Computed values

We ran rev-vdW-DF2 on NiCp(NO) adsorbed on Ni-terminated δ-Ni2Si(100) (axes b < a < c) precovered with 13.4 Si per nm² (cell cross-section 1.05 nm^2) (remark: an adsorbed state may be short-lived) and found that its N–O bond length in the adsorbate is 1.46 Å.